gaseous RuO3⁺, doublet, cation of: ruthenium trioxide by ωB97X-D3(BJ) -> Hirshfeld charge on the Ru atom 1.24 e, Hirshfeld charge on each O atom -0.08 e, Hirshfeld spin population on the Ru atom 0.61, Hirshfeld spin population on each O atom 0.13